{"formula": "Lu2GeSiO7", "sg": "Cm", "xc": "HSE06", "length of lattice vector a [angstrom]": 6.824, "b-axis length [angstrom]": 8.964, "c-axis lattice parameter [angstrom]": 4.845}
{"formula": "rhombohedral YLa₃O₆", "sg": "R-3", "case": "P-for-O substitution (P_O) (site 1 of 2), substitution level 1/24", "xc": "HSE06", "length of lattice vector a [angstrom]": 10.20, "c-axis lattice parameter [angstrom]": 11.85, "⟨d⟩ from the doped site to its 4 NNs [angstrom]": 2.793, "ΔV_atom/V_atom [%]": 2.173}
{"formula": "3R-CuScO₂", "case": "Ti-for-Sc substitution (Ti_Sc), substitution level 1/13", "xc": "r²SCAN", "length of lattice vector a [angstrom]": 3.204, "c-axis lattice parameter [angstrom]": 17.05, "⟨d⟩ from the doped site to its 6 NNs [angstrom]": 2.066, "ΔV_atom/V_atom [%]": -0.647}
{"formula": "rhombohedral MnIn₃Mg₂S₈", "sg": "R-3m", "case": "Ag-for-Mg substitution (Ag_Mg), substitution level 1/4", "xc": "r²SCAN", "length of lattice vector a [angstrom]": 7.570, "c-axis lattice parameter [angstrom]": 18.36, "⟨d⟩ from the doped site to its 4 NNs [angstrom]": 2.509, "ΔV_atom/V_atom [%]": -0.300}
{"formula": "chalcopyrite ZnSnP2", "sg": "I-42d", "case": "Au substituting for Sn, 1 in 8", "xc": "r²SCAN", "length of lattice vector a [angstrom]": 5.646, "c-axis lattice parameter [angstrom]": 11.17, "⟨d⟩ from the doped site to its 4 NNs [angstrom]": 2.413, "ΔV_atom/V_atom [%]": -1.416}
{"formula": "hexagonal Os₂U", "sg": "P6₃/mmc", "xc": "PBEsol", "length of lattice vector a [angstrom]": 5.388, "c-axis lattice parameter [angstrom]": 8.135}
{"formula": "trigonal cesium tellurite", "sg": "P3", "case": "Sb-for-Te substitution (Sb_Te), substitution level 1/6", "xc": "r²SCAN", "length of lattice vector a [angstrom]": 6.816, "c-axis lattice parameter [angstrom]": 7.985, "⟨d⟩ from the doped site to its 3 NNs [angstrom]": 1.899, "ΔV_atom/V_atom [%]": 0.476}
{"formula": "stannite CZTS", "case": "Si-for-Cu substitution (Si_Cu), substitution level 1/8", "xc": "r²SCAN", "length of lattice vector a [angstrom]": 5.511, "c-axis lattice parameter [angstrom]": 10.82, "⟨d⟩ from the doped site to its 4 NNs [angstrom]": 2.166, "ΔV_atom/V_atom [%]": 3.691}
{"formula": "monoclinic Al₅AgCoRu₃", "sg": "Cm", "case": "Ni-for-Ru substitution (Ni_Ru) (next to 1 Ag, 7 Al, 2 Co and 4 Ru), substitution level 1/9", "xc": "r²SCAN", "length of lattice vector a [angstrom]": 14.51, "b-axis length [angstrom]": 3.082, "c-axis lattice parameter [angstrom]": 6.361, "⟨d⟩ from the doped site to its 14 NNs [angstrom]": 2.777, "ΔV_atom/V_atom [%]": -0.296}
{"formula": "Pt2In3", "sg": "P-3m1", "case": "Hf substituting for In (11-fold site), 16.7% Hf", "xc": "r²SCAN", "length of lattice vector a [angstrom]": 4.557, "c-axis lattice parameter [angstrom]": 5.615, "⟨d⟩ from the doped site to its 11 NNs [angstrom]": 3.009, "ΔV_atom/V_atom [%]": 0.385}
{"formula": "tetragonal ScSbO₄", "sg": "I4₁md", "case": "Ge-for-Sb substitution (Ge_Sb), substitution level 1/4", "xc": "r²SCAN", "length of lattice vector a [angstrom]": 6.644, "c-axis lattice parameter [angstrom]": 6.346, "⟨d⟩ from the doped site to its 6 NNs [angstrom]": 1.939, "ΔV_atom/V_atom [%]": -1.870}
{"formula": "AlNb₂C MAX phase", "sg": "P6₃/mmc", "case": "Ag-for-Al substitution (Ag_Al), substitution level 1/8", "xc": "r²SCAN", "length of lattice vector a [angstrom]": 3.111, "c-axis lattice parameter [angstrom]": 14.02, "⟨d⟩ from the doped site to its 12 NNs [angstrom]": 3.014, "ΔV_atom/V_atom [%]": 0.859}
{"formula": "Nb6C3N", "sg": "R3", "xc": "r²SCAN", "length of lattice vector a [angstrom]": 5.427, "c-axis lattice parameter [angstrom]": 15.12}
{"formula": "tetragonal magnesium germanium arsenide", "sg": "I-42d", "case": "Ti-for-Mg substitution (Ti_Mg), substitution level 1/8", "xc": "HSE06", "length of lattice vector a [angstrom]": 5.968, "c-axis lattice parameter [angstrom]": 11.11, "⟨d⟩ from the doped site to its 4 NNs [angstrom]": 2.597, "ΔV_atom/V_atom [%]": 0.068}
{"formula": "Ga4NP2As", "sg": "Cm", "xc": "r²SCAN", "length of lattice vector a [angstrom]": 12.31, "b-axis length [angstrom]": 3.732, "c-axis lattice parameter [angstrom]": 6.466}
{"formula": "monoclinic AlInAuCuTe₄", "sg": "C2", "xc": "HSE06", "length of lattice vector a [angstrom]": 8.800, "b-axis length [angstrom]": 12.50, "c-axis lattice parameter [angstrom]": 6.222, "ρ_calc [g cm⁻³]": 6.263, "average distance from each atom to its closest neighbor [angstrom]": 2.649, "average distance d_avg from Cu to the 4 nearest atoms [angstrom]": 2.596}
{"formula": "monoclinic Au₃Ni", "sg": "C2/m", "case": "Zn-for-Ni substitution (Zn_Ni), substitution level 1/8", "xc": "PBEsol", "length of lattice vector a [angstrom]": 5.601, "b-axis length [angstrom]": 5.597, "c-axis lattice parameter [angstrom]": 8.386, "⟨d⟩ from the doped site to its 12 NNs [angstrom]": 2.815, "ΔV_atom/V_atom [%]": 0.613}
{"formula": "tetragonal Pd₉WLi₂", "sg": "P4/mmm", "xc": "r²SCAN", "length of lattice vector a [angstrom]": 3.887, "c-axis lattice parameter [angstrom]": 11.57, "ρ_calc [g cm⁻³]": 10.98, "average distance from each atom to its closest neighbor [angstrom]": 2.705, "average distance d_avg from Li to the 12 nearest atoms [angstrom]": 2.754}
{"formula": "rhombohedral In₃Au₃Sb", "sg": "R-3", "xc": "PBEsol", "length of lattice vector a [angstrom]": 8.305, "c-axis lattice parameter [angstrom]": 16.81}
{"formula": "hexagonal Ni₇Nb", "sg": "P-6m2", "xc": "r²SCAN", "length of lattice vector a [angstrom]": 5.048, "c-axis lattice parameter [angstrom]": 4.077}
{"formula": "orthorhombic IrHf₂Si₂", "sg": "Immm", "xc": "r²SCAN", "length of lattice vector a [angstrom]": 3.768, "b-axis length [angstrom]": 5.284, "c-axis lattice parameter [angstrom]": 8.153, "ρ_calc [g cm⁻³]": 12.38, "average distance from each atom to its closest neighbor [angstrom]": 2.540, "separation of the closest pair of atoms [angstrom]": 2.366}
{"formula": "cubic CrMo", "sg": "Pm-3m", "xc": "r²SCAN", "length of lattice vector a [angstrom]": 3.003, "ρ_calc [g cm⁻³]": 9.070, "average distance from each atom to its closest neighbor [angstrom]": 2.601, "separation of the closest pair of atoms [angstrom]": 2.601}
{"formula": "Au", "sg": "Fm-3m", "case": "In substituting for Au, 1 in 27", "xc": "r²SCAN", "length of lattice vector a [angstrom]": 4.134, "⟨d⟩ from the doped site to its 12 NNs [angstrom]": 2.926, "ΔV_atom/V_atom [%]": 0.803}
{"formula": "cubic perovskite strontium metasilicate", "case": "Pt-for-Si substitution (Pt_Si), substitution level 1/8", "xc": "r²SCAN", "length of lattice vector a [angstrom]": 3.699, "⟨d⟩ from the doped site to its 6 NNs [angstrom]": 1.977, "ΔV_atom/V_atom [%]": 3.449}